Computed values

Formula; Symmetry; Case; Method; Surface energy σ [J/m²]
(100) Y4Mg3Ir2 surface; P2/m; -; DFT (r2SCAN); 0.83
(114) Sc3TaRu4 surface; I4/mmm; -; DFT (r2SCAN); 2.36
(001) CuScSe2 surface; C2/m; -; DFT (r2SCAN); 0.27
(011) AuSi surface; Cmcm; -; DFT (r2SCAN); 0.86
(311) In8BiAs7 surface; F-43m; -; DFT (r2SCAN); 0.62
Cu3GaTe4; I-42m; (103) surface; r2SCAN+rVV10; 0.59
(107) Sr3Pd2 surface; I4/mmm; -; r2SCAN+rVV10; 0.64
(11-1) MnFeSi2 surface; P21; -; DFT (r2SCAN); 2.02
(10-12) Sc2Fe3Al surface; P63/mmc; -; DFT (r2SCAN); 1.85
(102) CdBeS2 surface; I-42d; -; r2SCAN+rVV10; 0.67
(10-14) FeV3(PO4)6 surface; R3; -; r2SCAN+U; 0.99
Sr3Al2O6 (tristrontium aluminate); P21; (10-1) slab; DFT (r2SCAN); 1.01
(010) Li2SiS3 surface; Cmc21; -; r2SCAN+rVV10; 0.49
(001) Sm5Ir2Bi surface; I4/mcm; -; DFT (r2SCAN); 0.66
Ti5Te4; I4/m; (210) surface; DFT (PBEsol); 0.72
(011) K3In4Bi4 surface; Immm; -; r2SCAN+rVV10; 0.42